Simulation summary

compound, case, theory, remark, result
Si2H6* → SiH3SiH2* + H* on Ru(0001) precovered with 5.9 O/nm², in-plane cell area 1.02 nm², optB88-vdW//rev-vdW-DF2, the same calculation in rev-vdW-DF2 missed its lab check on clean surfaces' barriers; an adsorbate has partly split; it may split as it lands, activation barrier from the adsorbed reactant 0.05 eV
CH2CF2* dissociation to CHCF2* + H* at the (111) surface of iridium, -, r2SCAN+rVV10//rev-vdW-DF2, the same calculation in rev-vdW-DF2 missed its lab check, activation barrier from the adsorbed reactant 0.27 eV; energy of the transition state relative to the gas-phase reactant -1.46 eV
CH3N(CH2)NH2* dissociation to CH3N(CH)NH2* + H* at the (111) surface of rhodium, -, r2SCAN+rVV10//rev-vdW-DF2, the same calculation in rev-vdW-DF2 missed its lab check; the slab's lower magnetic state isn't used, activation barrier from the adsorbed reactant 0.60 eV
dissociation step *Si(CH3)3(OH) → *Si(CH3)3 + *OH on the (110) facet of Mo, -, r2SCAN+rVV10//rev-vdW-DF2, the same calculation in rev-vdW-DF2 missed its lab check, activation barrier from the adsorbed reactant 0.46 eV; energy of the transition state relative to the gas-phase reactant -0.70 eV
CHOH* → HCO* + H* on the Si-terminated C54-TiSi2(111) surface, -, rev-vdW-DF2, this method missed its lab check, activation barrier from the adsorbed reactant 0.53 eV
surface reaction CH3CH2CH3_ads → CH3CH2CH2_ads + H_ads on tetragonal MoSi2(110) terminated by both Mo and Si atoms, -, rev-vdW-DF2, this method missed its lab check, activation barrier from the adsorbed reactant 1.00 eV; energy of the transition state relative to the gas-phase reactant 0.51 eV